Simulation summary

vdW-DF3-opt2 predicts that the AlNbO4 (110) surface (space group C2/c) (film 8.6 angstroms in thickness) has an electron affinity of 4.36 eV.